Simulation summary

## AlNiP in P-6m2
PBEsol results
atomic volume: 13.3 Å3/atom

## Zr2TiAu in P4/mmm, -1.6% biaxial strain in the (100) plane
EAM (force field) results
atomic volume: 20.7 Å3/atom